Calculated properties

Crystal, Space group, Case, Method, Remark, Volume per atom [Å3/atom]
Ba2ZrS2Te2, "I4/mmm, no. 139", +1.5% strain applied along the [001] axis, SevenNet-0 (machine-learned potential), -, 33
MnFe5Tl4, "P4/mmm, no. 123", -, PET-OMat-S (machine-learned potential), doubtful: it relaxed to a cell whose proportions differ from the given one's by over 8%, 17
Ba3OsSb2O6, P-3m1, -, DFT (PBEsol), -, 17
KReBr6, "R-3, no. 148", biaxially strained by -1% in the (0001) plane, r2SCAN meta-GGA, -, 33